Simulation summary

## tetragonal BeHgS2 in P-4m2, Al incorporated on the Hg sublattice, 1 in 8
HSE06 hybrid DFT results
remark: doubtful: it includes the strain energy of another functional's geometry
energy of substitution: -0.56 eV

## low quartz (SiO2), Fe incorporated on the Si sublattice, 1 in 9
r2SCAN meta-GGA results
remark: doubtful
energy of substitution: 6.43 eV

## tetragonal ordered Cd0.8Zn0.2Te in I-4, neutral missing Te atom (next to 4 Cd), 30-atom cell, from the pure elements
HSE06 hybrid DFT results
remark: doubtful: it includes the strain energy of another functional's geometry
E_f: 2.66 eV

## Y2Pd3Ga4Al in P-4m2
BLYP results
N(E) within ~0.4 eV of EF: 0.510 states/eV per atom

## Ta2CN in P3m1, (11-20) surface, 8.1 Å film
DFT-LDA results
remark: doubtful: it includes the strain energy of another functional's geometry
γ_surf: 2.07 J m-2

## monoclinic Cd2HgS3 in Cm, Cl incorporated on the S sublattice (site 2 of 6), 1 in 18
PET-OMat-S (machine-learned potential) results
energy of substitution: -0.63 eV

## tetragonal SrNbIr in P4/nmm, W incorporated on the Nb sublattice, 1 in 8
rev-vdW-DF2 results
N(E) within ~0.4 eV of EF: 0.778 states/eV per atom

## trigonal In5GaP6 in P3m1, neutral missing In atom (site 3 of 5), 36-atom cell
PBE0 results
remark: doubtful: the moment doesn't fit the electron count, so bands are partly filled on this k-mesh
calculated E_gap (HOMO-LUMO): 0.000 eV
net μ_spin per cell: 1.5 μ_B
maximum site-projected spin moment: 0.361 μ_B

## hexagonal Ti2GaN in P63/mmc, (10-10) face, 12.9 Å film
N12 results
remark: doubtful: it includes the strain energy of another functional's geometry
γ_surf: 2.69 J m-2

## monoclinic Y2Pt8P in Cm, neutral missing Pt atom (site 5 of 5), 33-atom cell
HSE06 hybrid DFT results
N(E) within ~0.4 eV of EF: 0.365 states/eV per atom

## orthorhombic Cs4HBr3 in Cmmm
DFT (PBEsol) results
enthalpy of formation: -1.46 eV per atom

## cubic TaPtAl in F-43m
PET-OMat-S (machine-learned potential) results
mean atomic volume: 18.6 Å³/atom